DFT results

Crystal; Symmetry; Case; Theory; Remark; Result; measured
Zr2Ga; I4/mcm; (101) surface, 6.3 Å film; DFT-PBEsol; -; work function 3.69 eV; -
WN; P63/mmc; -; DFT-PBE; doubtful: it includes the strain energy of another functional's geometry; formation energy -0.17 eV per atom; WN (phase not stated): formation enthalpy -24 kJ/mol, or -0.124 eV/atom
Cu₄MnCdSn₂S₈; #38; -; DFT-PBE; -; formation energy -0.42 eV per atom; -
Mo₄ReS₁₀; #8; -; PBE+D3(BJ); -; mean spacing of the layers 6.001 Å; -
SnBiSbSe₄; #160; -; rev-vdW-DF2; -; "lattice constant a 4.141 Å; lattice constant c 39.57 Å"; -
3R-MoS₂; #160; -; rSCAN; doubtful; mean electron effective mass 0.67 electron masses; MoS2 (P63/mmc): electron mass 0.85 m_e (approximate, electron-doped surface layer, density of order 1e13 cm-2, ARPES)
TiTaC₂; #166; (101̄0) surface, 5.4 Å thick layer; DFT-PBEsol; -; density of states within about 0.2 eV of the Fermi level 0.638 states/eV per atom; -
La₄MgOS₆; #186; Bi dopant on a Mg site (Bi_{Mg}), sublattice concentration 1/4; DFT-PBE; -; "lattice constant a 9.544 Å; lattice constant c 6.946 Å; mean distance from the doped site to its 6 nearest neighbours 2.894 Å; change in volume per atom 1.366 %"; -